Within r2SCAN, Li2PtSi3 [P6_3/mmc] is found to have a L* (CIELAB colour) of 79, a CIELAB a* of 1, a b* coordinate in CIELAB colour space of 0.00 and a C* of 1.
KZn(CO3)F [P-6c2] was studied in r2SCAN, where its valence-band hole effective mass within the ab plane equals 13 m₀ and its hole effective mass along the c axis equals 1.1 m₀.